Simulation summary

We ran r2SCAN ΔSCF on r2SCAN+rVV10 geometries on an N atom (in C8H24N4Ta; bonded to 2 C and Ta; N-C 1.44 to 1.46 Å, N-Ta 2.04 Å) of reacted Ta(NMe2)5 (split into C8H24N4Ta (on Rh) and C2H6N (on Rh)) on pristine rhodium (111) substrate (adsorbed at an areal density of 1.01/nm²) (remark: not checked against measurements; other products may be lower) and found that its core-level N 1s binding-energy shift (relative to N bonded to 2 C and Ta in gaseous Ta(NMe2)5, a mean over 5 such atoms, after adding the adsorbate-free surface's work function) is 0.18 eV, its initial-state part of the N 1s shift (relative to N bonded to 2 C and Ta in gaseous Ta(NMe2)5, a mean over 5 such atoms, after adding the adsorbate-free surface's work function) is 2.16 eV and its final-state (screening) part of the N 1s shift (relative to N bonded to 2 C and Ta in gaseous Ta(NMe2)5, a mean over 5 such atoms, after adding the adsorbate-free surface's work function) is -1.98 eV.

We ran PBEsol ΔSCF on HSE06 geometries on an N atom (bonded to 2 Si at 1.73 to 1.74 Å and 1 Ga at 1.88 Å; 2.9 Å from the defect's centre; 1.1 Å into the amorphous Si3N4 from the interface at the metal face (0001) of Al0.25Ga0.75N) at an N dangling bond (backed by two Si and one Ga) (charge -1; 1.3 Å into the amorphous Si3N4 from the interface at the metal face (0001) of Al0.25Ga0.75N) in a stack of Si3N4 on the polar faces of Al0.25Ga0.75N (remark: atoms' shifts narrowly missed their lab check; one small model of the interface; includes this model's interface dipole) and found that its ΔBE(N 1s) vs. the interior average of defect-free Al₀.₂₅Ga₀.₇₅N is -0.99 eV, its initial-state part of ΔE_B(N 1s) w.r.t. the mean E_B of interior sites in Al₀.₂₅Ga₀.₇₅N with the defect absent is -1.36 eV and its final-state shift ΔE_fin(N 1s) relative to the defect-free Al₀.₂₅Ga₀.₇₅N interior mean is 0.37 eV.

When an N atom (in C4H13N2O3Si; bonded to 2 C and Si; accepting an H bond from O) of the adsorbed product of the step O-SiH(NMe2)2* + O3 → O-Si(NMe2)2(OOOH)* (earlier: SiH(NMe2)3 binds at O-H and loses NMe2 as HNMe2) on α-cristobalite SiO₂(101) surface with 4.9 single silanol groups per nm² (adsorbed at an areal density of 0.61/nm²) is calculated with r2SCAN ΔSCF on r2SCAN+rVV10 geometries (remark: not checked against measurements; the product may have lower forms), the E_B(N 1s) − E_B(N 1s, N bonded to 2 C and Si in gas-phase SiH(NMe2)3) is 0.86 eV, the N 1s BE shift (initial-state only, vs. N bound to 2 C and Si in (Me2N)3SiH gas) is 1.58 eV and the final-state (screening) part of the N 1s shift relative to N bonded to 2 C and Si in gaseous SiH(NMe2)3 is -0.72 eV.

We ran HSE06 ΔSCF on r2SCAN+rVV10 geometries on an N atom (bonded to 2 C and Mo; one of 2 alike) of intact adsorbed Mo(NMe2)4 on HfO₂ (amorphous, 6.7 surface OH per nm²) (adsorbed at an areal density of 0.84/nm²) (remark: not checked against measurements; one small patch, and a learned potential made the glass; a lower magnetic state wasn't used; at best metastable, as a reacted form is lower) and found that its N 1s core-level shift (CLS) vs. N bonded to 2 C and Mo in gas-phase Mo(NMe2)4 is -0.59 eV.

We ran PBEsol ΔSCF on r2SCAN+rVV10 geometries on an N atom (in C9H17N2Zr; bonded to 2 C and Zr, and to Ti of the surface) of reacted ZrCp(NMe2)3 (split into C9H17N2Zr (on Si and Ti) and C2H6N (on Ti)) on clean C54 TiSi₂(001) surface (adsorbed at an areal density of 0.64/nm²) (remark: not checked against measurements; the thin slab distorts; the surface is metastable, as it has a lower form; other products may be lower) and found that its core-level N 1s binding-energy shift (relative to N bonded to 2 C and Zr in gaseous ZrCp(NMe2)3, a mean over 3 such atoms, after adding the adsorbate-free surface's work function) is -0.61 eV.

When an N atom (bonded to 3 Si, and to Ge of the surface) of intact adsorbed trisilylamine on bare (100)-oriented germanium surface with asymmetric dimers in a primitive (2×2) pattern (adsorbed at an areal density of 0.78/nm²) is calculated with r2SCAN ΔSCF on r2SCAN+rVV10 geometries (remark: not checked against measurements; at best metastable, as a reacted form is lower), the XPS chemical shift of N 1s vs. N bonded to 3 Si in SiH₃(NSi₂H₆)(g) is -0.30 eV, the N 1s binding-energy shift excluding final-state relaxation, relative to N coordinated to 3 Si in gaseous SiH₃(NSi₂H₆) is 2.01 eV and the final-state contribution to the N 1s core-level shift relative to N bonded to 3 Si in gas-phase SiH₃(NSi₂H₆) is -2.31 eV.

We ran HSE06 ΔSCF on an N atom (bonded to 1 B at 1.49 Å and 2 Si at 1.77 Å; bonded to the added B; 5.2 Å into the amorphous Si3N4 from the interface) at a Si dangling bond (backed by three N) with B in place of the Si (charge -2; 6.6 Å into the amorphous Si3N4 from the interface) in a stack of Si₃N₄ capped with SiO₂ (remark: atoms' shifts narrowly missed their lab check; one small model of the interface; its carriers may lie in a trap of the stack's own) and found that its core-level shift (CLS) of N 1s from its mean binding energy inside the pristine (defect-free) amorphous Si₃N₄ is -0.87 eV.

When an N atom (bonded to 1 Al at 1.89 Å and 3 Ga at 1.95 to 1.96 Å; 3.3 Å from the defect's centre; 4.1 Å into the Al0.25Ga0.75N from the interface at the N face (000-1) of GaN) at an N vacancy (charge 0; spin moment 1 μB; 4.1 Å into the Al0.25Ga0.75N from the interface at the N face (000-1) of GaN) in a stack of coherent epitaxial film of Al₀.₂₅Ga₀.₇₅N on the (0001) surface of GaN is calculated with HSE06 ΔSCF (remark: atoms' shifts narrowly missed their lab check; one small model of the interface; the alloy is an ordered stand-in; the mean of any spin-split line), the defect-induced shift in the N 1s binding energy of the same atom is -0.19 eV.

When an N atom (in C6H18N3Zr; bonded to 2 C and Zr, and to Al of the surface; one of 2 alike) of reacted ZrCp(NMe2)3 (split into C6H18N3Zr (on Al and O) and C5H5 (on Al)) on clean (0001)-oriented α-Al₂O₃ surface (adsorbed at an areal density of 0.73/nm²) is calculated with HSE06 ΔSCF on r2SCAN+rVV10 geometries (remark: not checked against measurements; other products may be lower), the N 1s CLS relative to gas-phase ZrCp(NMe2)3 reference (N bonded to 2 C and Zr, mean over 3 atoms) is 1.03 eV.

We ran r2SCAN ΔSCF on HSE06 geometries on an added N atom (bonded to 3 Si at 1.83 to 1.87 Å; 0.8 Å into the Si from the interface) at a Si dangling bond (backed by three Si, a centre of the Pb family) with N in place of the Si (charge 0; 0.8 Å into the Si from the interface) in a stack of Si4O5N2 on Si(001) (remark: atoms' shifts narrowly missed their lab check; one small model of the interface; includes this model's interface dipole) and found that its core-level shift (CLS) of N 1s from its mean binding energy inside the pristine (defect-free) amorphous Si₄O₅N₂ is -0.28 eV.

We ran PBEsol ΔSCF on r2SCAN geometries on Mg on Si's site next to Ti on Si's site in beta-Si3N4 [P63/m] (charge -2, atom: N with 1 Si at 1.66 Å, 1 Ti at 1.77 Å and 1 Mg at 1.95 Å, 1.8 Å from the defect) (remark: such values missed their lab check) and found that its N 1s binding energy shift with respect to the corresponding site in the pristine bulk is -2.57 eV and its N 1s BE shift referenced to the mean over N sites in the pristine host is -2.47 eV.

We ran HSE06 ΔSCF on r2SCAN+rVV10 geometries on an N atom (in a molecule with no bond to the surface; bonded to 2 C) of intact adsorbed 1,2,4-triazole on dimerized Si(100) (2×1) fully covered by OH/H pairs, one per dimer, with the OH groups in line along one side of the row (adsorbed at an areal density of 0.85/nm²) (remark: not checked against measurements; the surface is metastable, as it has a lower form) and found that its core-level N 1s binding-energy shift (relative to N bonded to 2 C in gaseous triazole) is -1.23 eV.

We ran HSE06 ΔSCF on r2SCAN geometries on Sc on Ga's site next to Sc on Ga's site in wurtzite GaN [P63mc] (charge 0, atom: N with 4 Ga at 1.96 to 1.98 Å, 3.1 Å from the defect) (remark: such values missed their lab check) and found that its ΔBE(N 1s) vs. defect-free bulk is 0.11 eV.

We ran r2SCAN ΔSCF on r2SCAN+rVV10 geometries on an N atom (bonded to 2 C and Sn) of intact adsorbed Sn(NMe2)4 on bare MgO(100) (coverage 0.71 per nm²) (remark: not checked against measurements) and found that its ΔE_B(N 1s) vs. gas-phase Sn[N(CH3)2]4 (N bonded to 2 C and Sn) is -1.23 eV, its N 1s core-level shift in the initial-state approximation, referenced to N bonded to 2 C and Sn in gaseous tetrakis(dimethylamino)tin is -0.52 eV and its screening part of the nitrogen 1s chemical shift, ref. N bound to 2 C and Sn in gaseous TDMASn is -0.71 eV.

When an N atom (in C6H18N3Sn; bonded to 2 C and Sn, and to In of the surface; one of 2 alike) of the adsorbed product of the step O-H* + Sn(NMe2)4 → O-Sn(NMe2)3* + HNMe2 on hydroxylated (111) surface of bixbyite-type In₂O₃ with a bridging OH coverage of 3.4 nm⁻² (adsorbed at an areal density of 0.56/nm²) is calculated with r2SCAN ΔSCF on r2SCAN+rVV10 geometries (remark: not checked against measurements; the product may have lower forms), the ΔE_B(N 1s) vs. gas-phase Sn[N(CH3)2]4 (N bonded to 2 C and Sn) is -0.25 eV, the N 1s core-level shift in the initial-state approximation, referenced to N bonded to 2 C and Sn in gaseous tetrakis(dimethylamino)tin is 1.08 eV and the screening part of the nitrogen 1s chemical shift, ref. N bound to 2 C and Sn in gaseous TDMASn is -1.33 eV.

We ran PBEsol ΔSCF on HSE06 geometries on an N atom (bonded to 4 Ga at 1.93 to 1.95 Å; 3.1 Å from the defect's centre; 1.4 Å into the GaN from the interface at the Ga face (0001) of GaN) at an N vacancy (charge +1; 3.9 Å into the GaN from the interface at the Ga face (0001) of GaN) in a stack of polar-oriented GaN with SiO₂ overlayers (remark: atoms' shifts narrowly missed their lab check; one small model of the interface) and found that its defect-induced shift in the N 1s binding energy of the same atom is 0.36 eV, its contribution of initial-state effects to the nitrogen 1s XPS shift compared with the same atom without the defect is 0.51 eV and its ΔE_B^final(N 1s), screening term only, vs. the same atom without the defect is -0.15 eV.